DFT results

| crystal | space group | system | theory | remark | result |
|---|---|---|---|---|---|
| Co4N | Pm-3m | -2% uniaxial strain along [111] | r2SCAN meta-GGA | - | volume per atom 10.1 A^3/atom |
| BaCaBeSb2 | Cmc21 | at 2 GPa | HSE06 hybrid DFT | - | calculated min. direct gap 0.722 eV |
| Li2Ca2SbBi | P-6m2 | - | DFT (PBEsol) | - | elastic stiffness coefficient c44 32.19 GPa; isotropic Poisson ratio (VRH) 0.183; polycrystalline longitudinal elastic wave velocity v_l 3.986 km s⁻¹; polycrystalline shear wave velocity 2.483 km s⁻¹; θ_D^el 280.3 K; directionally averaged hole effective mass (harmonic mean) 0.136 m0 |
| D022 NbNi3 | - | - | OFR2 | - | calculated energy band gap 0.00 eV |
| Pb3SnSe3Te | R3m | - | DFT (PBEsol) | - | elastic stiffness coefficient c44 46.86 GPa; isotropic Poisson ratio (VRH) 0.261; polycrystalline longitudinal elastic wave velocity v_l 3.361 km s⁻¹; polycrystalline shear wave velocity 1.911 km s⁻¹; θ_D^el 205.8 K |
| Mg3Hg3S4Se2 | P3m1 | using the Cd3Hg3S4Se2 cell parameters | DFT (PBEsol) | without LO-TO splitting | highest Γ-point phonon frequency 344 cm-1 |
| Ag5Sn | C2 | - | PET-OMAD-S (machine-learned potential) | - | volume per atom 17.5 A^3/atom |
| Ti4Bi2Sb5As | Amm2 | - | r2SCAN meta-GGA | without LO-TO splitting | highest Γ-point phonon frequency 272 cm-1 |